Computed values

With DFT (r2SCAN), we obtain for Cr5 In1 S8 (space group C2/m) a largest atomic moment of 2.72 μB, a magnetisation of 0.00 T and a lead of parallel spins over the best other order of -12 meV per magnetic atom.
With DFT (r2SCAN), we obtain for In1 Ir1 S1 (space group P2₁/c) a bulk modulus of 114 GPa.
With DFT (r2SCAN), we obtain for Be4 Co1 Ni3 (space group P4/mmm) a bulk modulus of 204 GPa.
With DFT (PBE), we obtain for TmIrPtB (space group P3212) a density of 14.89 g/cm³ and a states at Fermi level of 0.58 per eV per atom.
Calculations on F1 In1 Li2 O2 (space group Pmmn) with DFT (r2SCAN) yield a density of 4.87 g/cm³, an energy above competing phases of 32 meV/atom and a cohesive energy of 4.34 eV/atom.
With DFT (r2SCAN), we obtain for Ni1 O4 Os1 (space group Cmcm) a largest atomic moment of 1.42 μB and a magnetisation of 0.00 T.
With r2SCAN+U+rVV10, we obtain for Cl3 Cs1 V1 (space group P6₃/mmc) a density of 3.60 g/cm³ and an energy above competing phases of -62 meV/atom.
With DFT (PBE), we obtain for TlSe-type KInS₂ (space group I4/mcm) a net magnetic moment of 0.00 μB per atom.
With DFT (PBE), we obtain for Al2 Co1 Cu3 Ti2 (space group Pn-3m) a largest atomic moment of 0.88 μB, a magnetisation of 0.00 T, a size of the spin polarisation at Fermi level of 0.0 % and a lead of parallel spins over the best other order of -28.2 meV per magnetic atom.
With DFT (r2SCAN), we obtain for Al1 Mg2 Nb1 O6 (space group R32) a net magnetic moment of 0.00 μB per atom.
Calculations on Li2 Mn3 Nb1 O8 (space group C2/m) with r2SCAN linear response yield a magnon bandwidth by linear response of 61 meV, a Curie-Weiss temperature by linear response of -136 K, a spin-wave stiffness by linear response of 193 meV Å² and a mean-field Curie temperature by linear response of 336 K.
With r2SCAN+U, we obtain for Co1 Fe4 Ga1 O8 (space group R3m) a density of 5.31 g/cm³ and an energy above competing phases of 33 meV/atom.